Simulation summary

Formula, Symmetry, System, Method, Remark, Result
alpha-Al₂O₃, -, "Cr substituting for Al (Cr_Al), charge -1, spin 2, about C1 symmetry, nucleus: Al with 6 O at 1.85 to 1.99 Å, 3.47 Å from the atom with the most spin", DFT-HSE06, -, ²⁷Al nuclear quadrupole coupling constant (NQCC) -5.88 MHz; asymmetry parameter η 0.24; site spin magnetisation (Voronoi-cell integration) 0.003 electrons; PAW-sphere s spin population of the atom 0.001 electrons; spin-up minus spin-down p occupation in the atom's PAW sphere 0.001 electrons; Nd↑ − Nd↓ in the atom's PAW sphere 0.001 electrons
ferroelectric orthorhombic HfO₂, -, "Ti substituting for Hf adjacent to an O monovacancy (Ti_Hf–V_O), charge +1, spin 1/2, on the O site with 4 Hf at a mean 2.18 Å, about C1 symmetry, nucleus: Ti with 6 O at 1.91 to 2.30 Å, part of the defect and with the most spin", DFT-HSE06, the electron may be partly the host's own, site spin magnetisation (Voronoi-cell integration) 0.870 electrons; PAW-sphere s spin population of the atom 0.010 electrons; spin-up minus spin-down p occupation in the atom's PAW sphere 0.007 electrons; Nd↑ − Nd↓ in the atom's PAW sphere 0.803 electrons
Au/1T-PtS₂ monolayer (single adatom), -, -, r2SCAN+rVV10, -, "distance to the closest S atom at the transition state for the easiest surface hop 2.28 Å; perpendicular height at the transition state for the most favourable hop, referenced to the clean surface's highest atom 2.16 Å; Bader charge at the saddle point of the lowest-barrier hop -0.01 e; absolute Hirshfeld spin moment of the adatom at the saddle point of the easiest hop 0.51 Bohr magnetons"
non-crystalline In-Zn oxide of metal composition In:Zn = 5:1, -, "In atom (bonded to 6 O; 3.44 Å from the defect) at interstitial H (charge -1; as H on metal; nearest metals In at 1.9 Å, In at 2.0 Å, Zn at 2.7 Å, In at 3.2 Å and In at 3.4 Å)", DFT-r2SCAN, "not checked against measurements; a learned potential made the glass; usually not the lowest form at this charge; without the cell's charged background, about 0.2 eV higher per unit of positive charge; with the core hole its sign may differ", initial-state In 1s core-level binding energy shift relative to the In average in the defect-free film -0.17 eV; defect-induced initial-state shift in the In 1s binding energy of the same atom -0.06 eV
C, Fd-3m, "substitutional Be dopant adjacent to a substitutional O dopant (Be_C–O_C), charge +1, spin 1/2, about Cs symmetry, nucleus: C with 3 C at 1.50 to 1.51 Å and 1 Be at 1.75 Å, with the most spin", DFT-HSE06, -, isotropic ¹³C hyperfine coupling constant 70.7 MHz; dipolar ¹³C hyperfine coupling constant T (A∥ = a_iso + 2T) 39.7 MHz; site spin magnetisation (Voronoi-cell integration) 0.320 electrons; PAW-sphere s spin population of the atom 0.017 electrons; spin-up minus spin-down p occupation in the atom's PAW sphere 0.214 electrons
MgO, Fm-3m, "Hf substituting for Mg (Hf_Mg), charge 0, spin 1, about C2h symmetry, nucleus: O with 6 Mg at 2.10 to 2.11 Å, 3.64 Å from the atom with the most spin, mean of 4 alike", r2SCAN on HSE06 geometries, -, CQ(¹⁷O) 0.19 MHz; site spin magnetisation (Voronoi-cell integration) 0.010 electrons
β-Si₃N₄, P6₃/m, "Hg substituting for Si (Hg_Si), charge -1, spin 1/2, about Cs symmetry, nucleus: N with 3 Si at 1.73 to 1.74 Å, 2.58 Å from the atom with the most spin", DFT-HSE06, -, ¹⁴N HFC principal value Aii (lowest in magnitude) 5.06 MHz; ¹⁴N A-tensor eigenvalue of intermediate magnitude 5.19 MHz; principal ¹⁴N hyperfine coupling constant of largest magnitude 18.2 MHz; core contribution to A_iso(¹⁴N) -4.18 MHz
AlRh, Pm-3m, "Pt substituting for Rh (Pt_Rh), chemical potentials bounded by the elemental phases or spontaneous vacancy formation, competing compounds not considered", RPBE on r2SCAN geometries, not checked against measurements, "defect formation energy of dissolved Pt, Rh-rich chemical potentials, bulk Pt reference 0.26 eV; defect formation energy of dissolved Pt, Al-rich chemical potentials, bulk Pt reference -1.33 eV"
a-In–Ga–Zn–O with cation ratio In:Ga:Zn = 5:1:3, -, "O atom (bonded to 1 Ga and 2 Zn; 2.57 Å from the defect) at an O vacancy holding two H (charge 0; as two H on metals; the missing O was bonded to 2 In and 2 Zn; nearest metals In at 2.1 Å, Zn at 2.3 Å, In at 2.4 Å, Zn at 2.6 Å and Zn at 3.7 Å)", DFT-r2SCAN, such values missed their lab check; a learned potential made the glass, C_Q(¹⁷O) 5.24 MHz; electric field gradient asymmetry parameter 0.41
reaction Ni(Me-amd)2* + H* → Ni(Me-amd)* + HMe-amd* on Ni(111), -, "HMe-amd: N,N'-dimethylacetamidine, Me-amd: N,N'-dimethylacetamidinate", optB88-vdW//rev-vdW-DF2, "the same calculation in rev-vdW-DF2 missed its lab check; the saddle is only one stage's, and another may be higher; DFT didn't follow the whole path", energy barrier measured from the isolated adsorbed reactants 1.50 eV
the reaction SiH3Cl* → SiH3* + Cl* on Ni/Si-terminated NiSi(111) precovered with 6.9 Cl per nm², -, 1.16 nm² cell, rev-vdW-DF2, "this method missed its lab check on clean surfaces' barriers; the layer rearranges into a higher form than its reference, and a lower one may exist; the surface itself rearranges; DFT didn't follow the whole path", ETS − E(separately adsorbed products) 1.60 eV
[AsO₃(C₆H₅O₂)]2- (solvent: water), -, "tetrahedral, singlet, ligand bound by 1 phenolic O, protonated at phenolic O; ligand, in any protonation state: catecholate", B3LYP-D4/C-PCM with no outer waters, -, computed As–O(phenol) bond length 1.851 Å; shortest As–oxo ligand bond 1.672 Å; d_max(As=O) 1.696 Å
bare RuAl(110), -, "ordered monolayer of the alcohol C8H18O (R-OH → RO* + ½ H2, R = octyl)", r2SCAN+rVV10 on rev-vdW-DF2 geometries, "not checked against measurements; r2SCAN+rVV10's magnetism here may be an artefact; a small difference, which magnifies errors", reaction energy per additional molecule as coverage goes from 3.19 to 3.99 nm⁻² (negative if favourable) -1.9 eV; reaction energy per additional molecule as coverage goes from 3.99 to 5.32 nm⁻² (negative if favourable) -1.6 eV
tetragonal PbTiO3, P4mm, Ir on Pb's site, DD-RSH-CAM, -, "nearest-neighbour Ir–O distance, charge state +2 1.87 Å; displacement of Ir from the lattice site in charge state +2 1.25 Å; nearest-neighbour Ir–O distance, charge state +1 1.95 Å; displacement of Ir from the lattice site in charge state +1 1.20 Å; nearest-neighbour Ir–O distance, charge state 0 1.95 Å; displacement of Ir from the lattice site in charge state 0 1.40 Å"
the reactant complex of the gas-phase oxidative addition Rh(acac)(cod) + CH3OH → RhH(CH3O)(acac)(cod), -, "singlet; acac: acetylacetonate, cod: 1,5-cyclooctadiene", PBE0-D3(BJ)//ωB97X-D3(BJ), not checked against measurements, enthalpy relative to the separated reactants at 298 K -27.4 kJ/mol
zinc-blende GaAs, -, "N substituting for As adjacent to interstitial H (N_As–Hᵢ), M_tot = 1 μ_B at q = 0, M_tot = 0 μ_B at q = -1, metastable state at q = -1", HISS, -, "offset ΔQ of the potential energy curve minima for charge states 0 and -1 3.20 amu^½ Å; largest atom displacement on changing charge state, 0/-1 0.33 Å"
zincblende Al₀.₇₅Sc₀.₂₅N with 2.08% of the cations replaced by Hf and 2.08% of the anions by C, -, "zero pressure, one Al₃₅Sc₁₂HfCN₄₇ SQS", DFT-PBEsol, not checked against measurements, "energy difference from the wurtzite phase, E − E_wurtzite 99.7 meV per formula unit"
amorphous SiO₂ with 4.1 F atoms/nm², -, "O atom (bonded to C and Si; one of 3 alike) of intact adsorbed (3-aminopropyl)triethoxysilane, adsorbate coverage of 0.69 per nm²", HSE06 ΔSCF on r2SCAN+rVV10 geometries, "its lab check passed, but had no case like this; one small patch, and a learned potential made the glass; the surface is metastable, as it has a lower form", "O 1s BE (vs. E_vac of the adsorbate-free surface, one-point calibration to experiment) 537.98 eV; oxygen 1s core-electron binding energy shift (ΔCEBE) from the same level in the substrate -0.82 eV"
"TiN(111), with a full layer of NH in the places of the next N", -, "reaction N-H* + SiH2Cl2 → N-SiH2Cl* + HCl (first ligand exchange), 0.93 nm² cell", r2SCAN+rVV10, this method missed its lab check on barriers, "Ea (relative to the adsorbed state) 0.48 eV; saddle-point energy relative to the separated reactants 0.13 eV; Eb,rev from an intermediate state 1.03 eV; max(Ej − Ei) over all states i and later states j of the reaction path, including the desorbed state 0.48 eV"
low-density non-crystalline InGaZnO₄ (mass density 5.24 g/cm³), -, "O atom (bonded to 2 In and 1 Zn; 3.68 Å from the defect) at an O vacancy with one H 2.1 Å away (charge -1; as H on metal; the missing O was bonded to 2 Ga and 1 Zn; the metals nearest to the vacant site are Ga at 1.4 Å, Ga at 1.4 Å, Zn at 1.9 Å, Ga at 3.8 Å and In at 3.8 Å)", HSE06 on r2SCAN geometries, "such values missed their lab check; a learned potential made the glass; metals trap two of the electrons, and in HSE06 such forms are almost never as stable as charge +1", C_Q(¹⁷O) 4.81 MHz
IrSi, Pnma, "Cr migration by the vacancy mechanism, on Ir's site, paired with a vacancy of Ir, axes b < a < c", PBEsol on r2SCAN geometries, the same calculation in r2SCAN missed its lab check, Ea for diffusion at constant cv 3.03 eV
non-crystalline In-Ga oxide of metal composition In:Ga = 3:1, -, "Ga atom (neighbours O at 1.82, 1.85 and 1.86 Å; H at 1.56 Å; nearest metal Ga at 3.02 Å; 1.56 Å from the defect) at an O vacancy holding one H (charge +1; as H on metal; the missing O was bonded to 2 In and 2 Ga; nearest metals Ga at 1.9 Å, In at 2.3 Å, Ga at 2.4 Å, In at 2.5 Å and Ga at 3.4 Å)", LAK on r2SCAN geometries, such values missed their lab check; a learned potential made the glass; the structure isn't a minimum in HSE06; includes a lasting rearrangement of the glass, C_Q(⁷¹Ga) 17.3 MHz; electric field gradient asymmetry parameter 0.78
InAlP2, P-4m2, interstitial Cu, r2SCAN with HSE06 band edges, a lower state may be missing, highest thermodynamically stable charge state 1 e; minimum stable charge state 0.00 e
Cl_O defect in a-In-Ga-Zn-O with a cation ratio of In:Ga:Zn = 4:2:3, -, site mean, r2SCAN + transition-state theory, a learned potential made the glass; not checked against measurements; a lower hop is often missed; one hop doesn't show how mobile it is, "log10(rate/s⁻¹) of the lowest-barrier Cl hop to a new site, q = +1, T = 100 °C -8.1; log10(rate/s⁻¹) of the lowest-barrier Cl hop to a new site, q = +1, T = 250 °C -2.2; log10(rate/s⁻¹) of the lowest-barrier Cl hop to a new site, q = +1, T = 400 °C 1.0"